When Sc$_5$Te$_6$ in C2/m, monoclinic is calculated with r²SCAN+rVV10, the DOS(E$_F$) is 0.58 per eV per atom.

When Sc4NS in C2/m is calculated with r2SCAN, the DOS(E$_F$) is 0.35 per eV per atom.